DFT results

| compound | space group | system | functional | isomeric shift of Sb referred to InSb [mm/s] | quadrupole coupling eQV_zz at the Sb site [mm/s] | V_zz at the Sb nucleus [×10²¹ V/m²] | Sb-site field-gradient asymmetry parameter |
|---|---|---|---|---|---|---|---|
| PdIrSbO6 | #163 | 121Sb Mössbauer effect | DFT-r2SCAN | 5.71 | -2.61 | 5.95 | 0.00 |
| NiPd2Sb2 | #72 | 121Sb Mössbauer effect | DFT-r2SCAN | -0.24 | 3.04 | -6.92 | 0.64 |
| L12 Mn3Sb | - | 121Sb Mössbauer effect | DFT-r2SCAN | 2.01 | -2.01 | 4.57 | 0.00 |
| ScZr2Sb2 | #127 | 121Sb Mössbauer effect | DFT-r2SCAN | 1.88 | -2.05 | 4.68 | 0.40 |